Calculated properties

We ran r2SCAN meta-GGA on ZnLaPO (R-3m) ([11-20] axis strained uniaxially by -3%) (remark: without LO-TO splitting) and found that its top zone-centre optical mode is 411 cm⁻¹.

When Pt2Nb (I4/mmm) is calculated with BLYP (remark: without LO-TO splitting), the top zone-centre optical mode is 155 cm⁻¹.

When Sn3Se3S2Te (P1) is calculated with r2SCAN+rVV10 (remark: without LO-TO splitting), the top zone-centre optical mode is 296 cm⁻¹.

We ran r2SCAN meta-GGA on Pt3Al (Pm-3m) (+0.8% biaxial strain in the (110) plane) (remark: without LO-TO splitting) and found that its top zone-centre optical mode is 210 cm⁻¹.

When Al3MnTiHf2 (P6mm) (+2% axial strain along [11-20] at fixed cross-section) is calculated with MACE-MPA-0 (machine-learned potential) (remark: without LO-TO splitting), the top zone-centre optical mode is 364 cm⁻¹.

We ran PET-MAD-S 1.6 (machine-learned potential) on Al4Ir5RuMo2 (I4/mmm) ([100] axis strained uniaxially by -0.8%) (remark: without LO-TO splitting) and found that its top zone-centre optical mode is 397 cm⁻¹.

When antiperovskite Mg3NAs (Pm-3m) (under 10 GPa pressure) is calculated with DFT (PBEsol) (remark: without LO-TO splitting), the top zone-centre optical mode is 651 cm⁻¹.

We ran DFT (PBEsol) on CdCa3O4 (Pmmm) ((001) biaxial strain, ε = -1%) (remark: without LO-TO splitting) and found that its top zone-centre optical mode is 457 cm⁻¹.